formula	space group	case	theory	remark	result
Al2Cu2SeSTe2	C2	-	MACE-MPA-0+D3(BJ) (machine-learned potential)	-	ΔE$_f$ -0.5 eV per atom
GaGeBi	R-3m	-	DFT-PBEsol	-	lowest zone-centre optic mode frequency (negative when imaginary) 27.03 cm^-1
Al$_4$GaInP$_2$As$_4$	Cm	+3% (100) biaxial strain	DFT-PBEsol	doubtful	orientationally averaged electronic relative permittivity ε$_r$,∞ 10.61; directionally averaged long-wavelength refractive index 3.257
Al$_6$AgCuNi$_4$	C2/m	in the Ti$_4$CuAgAl$_6$ lattice	DFT-r2SCAN	-	mean NN distance 2.691 Å; average distance from the Ni site to its 12 nearest neighbors 2.791 Å